When an O atom (bonded to 1 In, 2 Ga and 1 Zn at 1.85 to 2.39 Å) in a-InGaZnO₄ at a low density of 5.24 g/cm³ (melt-quench model no. 2, without defects) is calculated with r2SCAN with semicore states (remark: such values missed their lab check; a learned potential made the glass; the sign means little, as η is near 1), the quadrupole coupling C_Q of ¹⁷O is 4.25 MHz.